Simulation summary

At the DFT-HSE06 level, the ordered Zr0.5Ti0.5Si2(100) surface (Pmma, no. 51) (3.6 Å film) shows a workfunction of 4.19 eV. At the DFT-r2SCAN level, the GeMn2Rh3(11-20) surface (P-3m1, no. 164) (6.4 Å film) shows a surface energy σ of 1.88 J m⁻².